Computed values

Task: estimate the r2SCAN meta-GGA result for L12 PtCo3 (-0.8% biaxial strain in the (110) plane).
Answer: density of states within about 0.2 eV of the Fermi level 0.795 states/eV per atom, mean Fermi velocity 3.733 10⁵ m/s, spin polarisation near the Fermi level -65.75 % and largest spin moment on one atom 2.058 μB

Q: What does HSE06 hybrid DFT give for Mg2LaSmCu4 [P-6m2] (+0.5% uniaxial strain along [0001])?
A: The density of states within about 0.2 eV of the Fermi level is 0.520 states/eV per atom, the spin polarisation near the Fermi level is 18.41 % and the largest spin moment on one atom is 5.710 μB.

Q: What does rev-vdW-DF2 give for ScGe2BiTe5 [P3m1] (remark: doubtful)?
A: The mean electron mass is 0.24 m_e.

Q: What does DFT (PBEsol) give for MgZnLa2Sn2 [Immm]?
A: The density of states within about 0.2 eV of the Fermi level is 0.517 states/eV per atom, the shear modulus (Hill average) is 34.11 GPa, the Young's modulus (Hill average) is 85.45 GPa, the Poisson's ratio (Hill average) is 0.253, the longitudinal speed of sound in a polycrystal is 4.042 km/s and the transverse speed of sound in a polycrystal is 2.326 km/s.